Calculated properties

formula; space group; theory; result
C12H18Mn3N4O18; P-1; r2SCAN+U+rVV10; "24 component of the elastic stiffness tensor in Voigt notation 3.4 GPa; 25 component of the elastic stiffness tensor in Voigt notation -2.3 GPa; 26 component of the elastic stiffness tensor in Voigt notation 15.0 GPa; 34 component of the elastic stiffness tensor in Voigt notation -1.8 GPa; 35 component of the elastic stiffness tensor in Voigt notation -15.4 GPa; 36 component of the elastic stiffness tensor in Voigt notation 1.9 GPa"
BTaW; Cmcm; r2SCAN; "44 component of the elastic stiffness tensor in Voigt notation 176 GPa; 55 component of the elastic stiffness tensor in Voigt notation 224 GPa; 66 component of the elastic stiffness tensor in Voigt notation 199 GPa"
Ca3Se2Te; Immm; r2SCAN+rVV10; "44 component of the elastic stiffness tensor in Voigt notation 25.2 GPa; 55 component of the elastic stiffness tensor in Voigt notation 47.0 GPa; 66 component of the elastic stiffness tensor in Voigt notation 26.1 GPa"
Cu2HgS3SeSn; Cm; r2SCAN; "11 component of the elastic stiffness tensor in Voigt notation 112 GPa; 12 component of the elastic stiffness tensor in Voigt notation 36.8 GPa; 13 component of the elastic stiffness tensor in Voigt notation 58.1 GPa; 22 component of the elastic stiffness tensor in Voigt notation 106 GPa; 23 component of the elastic stiffness tensor in Voigt notation 58.6 GPa; 33 component of the elastic stiffness tensor in Voigt notation 87.1 GPa"